{"compound": "CdNiF6", "space_group": "No. 148", "system": "+1% uniaxial strain parallel to [0001]", "method": "hybrid DFT (HSE06)", "calculated band gap [eV]": 3.9}
{"compound": "Y2SrS3", "space_group": "No. 164", "system": "starting from P-3m1 structure 2", "method": "WC", "remark": "doubtful: it includes the strain energy of another functional's geometry", "ΔE relative to P-3m1 (form 1) [meV/atom]": -3.160}